First-principles data

Li2VO2F [C2/m] by r2SCAN+U => V 3d electron count per atom (filled states) 3.2, mean energy of the filled vanadium 3d states measured from the valence band edge -2.61 eV, O 2p electron count per atom (filled states) 5.1, mean energy of the filled oxygen 2p states measured from the valence band edge -4.47 eV, F 2p electron count per atom (filled states) 5.8, mean energy of the filled fluorine 2p states measured from the valence band edge -5.62 eV
CeYO2S [P3m1] by r2SCAN => Ce 5d electron count per atom (filled states) 1.3, mean energy of the filled cerium 5d states measured from the valence band edge -5.16 eV, Ce 4f electron count per atom (filled states) 1.2, mean energy of the filled cerium 4f states measured from the valence band edge -0.61 eV, Y 4d electron count per atom (filled states) 1.2, mean energy of the filled yttrium 4d states measured from the valence band edge -4.99 eV
Sr2Ca5Al2 [Cmce] by r2SCAN => Al 3p electron count per atom (filled states) 3.3, Al 3p-band center vs. EF (occupied states) -1.32 eV
Zr5ZnSb3 [P63/mcm] by r2SCAN => Zr 4d electron count per atom (filled states) 3.4, Zr 4d-band center vs. EF (occupied states) -2.07 eV, Zn 3d electron count per atom (filled states) 9.9, Zn 3d-band center vs. EF (occupied states) -7.49 eV, Sb 5s electron count per atom (filled states) 1.5, Sb 5s-band center vs. EF (occupied states) -10.39 eV
AgGa3Al12 [P4/mmm] by r2SCAN => Ag 4d electron count per atom (filled states) 9.7, Ag 4d-band center vs. EF (occupied states) -5.93 eV, Ga 4s electron count per atom (filled states) 1.2, Ga 4s-band center vs. EF (occupied states) -5.65 eV, Ga 4p electron count per atom (filled states) 2.1, Ga 4p-band center vs. EF (occupied states) -4.41 eV
Eu4AsSe3 [I4/mmm] by r2SCAN+rVV10 => Eu 5d electron count per atom (filled states) 1.5, Eu 4f electron count per atom (filled states) 6.8, Eu 4f-band center vs. EF (occupied states) -0.26 eV, As 4s electron count per atom (filled states) 1.4, As 4s-band center vs. EF (occupied states) -9.66 eV, As 4p electron count per atom (filled states) 3.8
HfCu8In3 [R3m] by r2SCAN => Hf 5d electron count per atom (filled states) 3.2, Hf 5d-band center vs. EF (occupied states) -3.07 eV, Cu 3d electron count per atom (filled states) 9.7, Cu 3d-band center vs. EF (occupied states) -3.46 eV, In 5s electron count per atom (filled states) 1.2, In 5s-band center vs. EF (occupied states) -6.35 eV
La2TlGe2 [P4/mbm] by r2SCAN => Tl 6p electron count per atom (filled states) 1.7, Tl 6p-band center vs. EF (occupied states) -2.13 eV, Ge 4s electron count per atom (filled states) 1.4, Ge 4s-band center vs. EF (occupied states) -8.10 eV, Ge 4p electron count per atom (filled states) 2.8, Ge 4p-band center vs. EF (occupied states) -2.10 eV
SrBiRhO6 [P-31c] by r2SCAN => O 2p electron count per atom (filled states) 4.9, O 2p-band center vs. EF (occupied states) -2.94 eV
LiTl3Br4 [Pmn21] by r2SCAN+rVV10 => Tl 6s electron count per atom (filled states) 1.9, mean energy of the filled thallium 6s states measured from the valence band edge -3.81 eV, Tl 6p electron count per atom (filled states) 0.9, Br 4p electron count per atom (filled states) 5.5, mean energy of the filled bromine 4p states measured from the valence band edge -1.81 eV
Zr3C2P [P63/mmc] by r2SCAN => Zr 4d electron count per atom (filled states) 2.8, C 2p electron count per atom (filled states) 3.3, C 2p-band center vs. EF (occupied states) -2.92 eV, P 3p electron count per atom (filled states) 3.8, P 3p-band center vs. EF (occupied states) -3.05 eV
Ba2AuZn6Ga [C2/m] by r2SCAN => Ba 5p electron count per atom (filled states) 6.0, Ba 5p-band center vs. EF (occupied states) -14.11 eV, Au 5d electron count per atom (filled states) 9.8, Au 5d-band center vs. EF (occupied states) -5.03 eV, Zn 3d electron count per atom (filled states) 10, Zn 3d-band center vs. EF (occupied states) -7.56 eV
Fr2PaPo3 [C2/m] by r2SCAN+rVV10 => Pa 6d electron count per atom (filled states) 2.4, mean energy of the filled protactinium 6d states measured from the valence band edge -2.80 eV, Pa 5f electron count per atom (filled states) 1.8, mean energy of the filled protactinium 5f states measured from the valence band edge -0.50 eV, Po 6p electron count per atom (filled states) 4.7, mean energy of the filled polonium 6p states measured from the valence band edge -1.80 eV
LaAgIn6 [P4/mmm] by r2SCAN => In 5s electron count per atom (filled states) 1.1, In 5s-band center vs. EF (occupied states) -6.07 eV, In 5p electron count per atom (filled states) 2.1, In 5p-band center vs. EF (occupied states) -3.31 eV
Sr2IrPt3Ge4 [P-4m2] by r2SCAN => Ir 5d electron count per atom (filled states) 8.2, Ir 5d-band center vs. EF (occupied states) -3.08 eV, Pt 5d electron count per atom (filled states) 9.0, Pt 5d-band center vs. EF (occupied states) -3.98 eV, Ge 4s electron count per atom (filled states) 1.5, Ge 4s-band center vs. EF (occupied states) -9.14 eV
C15H19NO5 [P-1] by r2SCAN+rVV10 => N 2p electron count per atom (filled states) 1.9, mean energy of the filled nitrogen 2p states measured from the valence band edge -7.67 eV
MnRhVSe4 [P1] by r2SCAN => Mn 3d electron count per atom (filled states) 5.3, mean energy of the filled manganese 3d states measured from the valence band edge -3.36 eV, Rh 4d electron count per atom (filled states) 8.0, mean energy of the filled rhodium 4d states measured from the valence band edge -2.89 eV, V 3d electron count per atom (filled states) 3.7, mean energy of the filled vanadium 3d states measured from the valence band edge -1.71 eV
Fe3GaSn2 [P6/mmm] by r2SCAN => Fe 3d electron count per atom (filled states) 6.8, Fe 3d-band center vs. EF (occupied states) -2.73 eV, Ga 4s electron count per atom (filled states) 1.4, Ga 4s-band center vs. EF (occupied states) -6.45 eV, Ga 4p electron count per atom (filled states) 2.2, Ga 4p-band center vs. EF (occupied states) -3.09 eV
ordered Ba0.5Sr2.5Ga2 [C2/m] by r2SCAN => Ba 5p electron count per atom (filled states) 5.9, Ba 5p-band center vs. EF (occupied states) -13.99 eV, Ga 4s electron count per atom (filled states) 1.7, Ga 4s-band center vs. EF (occupied states) -5.70 eV, Ga 4p electron count per atom (filled states) 3.0, Ga 4p-band center vs. EF (occupied states) -1.10 eV
C2H12F6N2Si [Pnnm] by r2SCAN+rVV10 => C 2p electron count per atom (filled states) 3.2, mean energy of the filled carbon 2p states measured from the valence band edge -2.50 eV, F 2p electron count per atom (filled states) 5.7, mean energy of the filled fluorine 2p states measured from the valence band edge -1.74 eV
C4H6Cl4N2Zr [P21/c] by r2SCAN+rVV10 => Zr 4d electron count per atom (filled states) 2.0, mean energy of the filled zirconium 4d states measured from the valence band edge -2.24 eV, C 2p electron count per atom (filled states) 2.7, mean energy of the filled carbon 2p states measured from the valence band edge -4.36 eV, N 2p electron count per atom (filled states) 3.6, mean energy of the filled nitrogen 2p states measured from the valence band edge -3.36 eV
Zn3Sb4O6F6 [I-43m] by r2SCAN => O 2p electron count per atom (filled states) 5.1, mean energy of the filled oxygen 2p states measured from the valence band edge -2.92 eV, F 2p electron count per atom (filled states) 5.8, mean energy of the filled fluorine 2p states measured from the valence band edge -2.64 eV
SrMg2Ir2 [I4/mmm] by r2SCAN => Ir 5d electron count per atom (filled states) 8.6, Ir 5d-band center vs. EF (occupied states) -1.91 eV
Ca4As2Te [Fd-3m] by r2SCAN+rVV10 => As 4s electron count per atom (filled states) 1.8, mean energy of the filled arsenic 4s states measured from the valence band edge -8.86 eV, As 4p electron count per atom (filled states) 5.0, mean energy of the filled arsenic 4p states measured from the valence band edge -0.69 eV, Te 5s electron count per atom (filled states) 1.8, mean energy of the filled tellurium 5s states measured from the valence band edge -9.96 eV